Computed values

Compound & Symmetry & Theory & Result \\
\hline
Rb5GeO3(NH)(NH2) & P-1 & G₀W₀@r²SCAN & calculated difference between the direct and fundamental G0W0 band gaps without excitonic effects 0.00 eV \\
Cr2Cu5Ga3 & Pmmm & r2SCAN & site magnetic moment (max.) 3.19 Bohr magnetons; μ$_{0M}$ 0.00 T; abs(P(E$_F$)) 0.00 %; magnetic energy difference ΔE = E$_{other}$ − E$_{FM}$ (lowest-energy other order) -163 meV per magnetic atom \\